Calculations on Cu on Bi's site in Aurivillius-phase SrBi2Ta2O9 (Cmc21) with DFT-HSE06 yield a shortest Cu–O bond length, q = -1 of 1.91 angstrom, a Cu displacement from the ideal lattice site, charge state -1 of 1.05 angstrom, a shortest Cu–O bond length, q = -2 of 2.01 angstrom and a Cu displacement from the ideal lattice site, charge state -2 of 0.67 angstrom.

Calculations on the Cu interstitial in cubic lanthanum oxide (Ia-3) with DFT-r2SCAN yield a shortest Cu–O bond length, q = +3 of 1.90 angstrom, a shortest Cu–O bond length, q = +2 of 1.87 angstrom and a shortest Cu–O bond length, q = +1 of 1.94 angstrom.